| formula | symmetry | theory | result |
|---|---|---|---|
| tetragonal FePd3Ni4 | I4/mmm | DFT-r2SCAN | C13 163.1 GPa; C33 255.3 GPa; C44 116.6 GPa; largest atomic spin magnetic moment 3.333 μB; orbital magnetic moment of the most magnetic element 0.055 μB; ν (Hill average) 0.312 |
| rhombohedral TlRhSe2 | R-3m | PBEsol+DMFT | largest paramagnetic-state d-shell local moment at long times 0.068 μB; largest unscreened (instantaneous) d-shell local moment 1.176 μB; mass enhancement m*/m 1.054 |
| orthorhombic Fe3Pd | Cmmm | DFT (LDA) | magnetic moment 1.99 μ_B/atom |
| Mg2HfZrN4 | P2/m | PET-OMAD-S+D3(BJ) (machine-learned potential) | E_f -1.68 eV/atom |